rVV10 run on AuGaSeS in No. 5 finished: energy relative to the composition-weighted average of AuGaSe2 and AuGaS2 in their I-42m forms = -3.007 meV per atom
rVV10 run on Au2Ga2Se3S in Cm finished: energy relative to the composition-weighted average of AuGaSe2 and AuGaS2 in their I-42m forms = 0.781 meV per atom